Calculated properties

Calculations on Si on N's site in beta-Si3N4 in P63/m (in its lowest form at each charge) with r2SCAN (remark: not checked against measurements) yield a lowest principal value of the elastic dipole (positive if it expands the crystal) (charge -1, Fermi level at the valence band top) of 3.7 eV, a middle principal value of the elastic dipole (positive if it expands the crystal) (charge -1, Fermi level at the valence band top) of 23.1 eV and a highest principal value of the elastic dipole (positive if it expands the crystal) (charge -1, Fermi level at the valence band top) of 31.5 eV. Calculations on the surface reaction Si$_2$H$_6$* + Cl* ⟶ SiH$_3$SiH$_2$* + HCl* on the W(110) slab with optB88-vdW//rev-vdW-DF2 (remark: not checked against measurements; an adsorbate has partly split) yield a reaction energy (each species adsorbed separately) of 2.04 eV. Calculations on an m-ZrO$_2$ (001) slab in vacuum (P21/c, 6 cation layers) (H$_2$O coverage of 2 per 27 Å² on each side) with HSE06 on r2SCAN+rVV10 geometries (remark: not checked against measurements; sensitive to the arrangement of H) yield a magnitude of the difference between its faces' vacuum levels of 0.01 eV and a change in ionisation energy from the bare film (from the bulk band edge, mean of both faces) of -1.24 eV. With HSE06, we obtain for an argon interstitial in β-carborundum (remark: the carriers may be the host's own; a lower state may be missing; this method missed its lab check) a transition level above valence band (+2/+1) of 1.44 eV, a transition level below conduction band (+2/+1) of 0.79 eV, a transition level above valence band (+1/0) of 2.06 eV and a transition level below conduction band (+1/0) of 0.16 eV.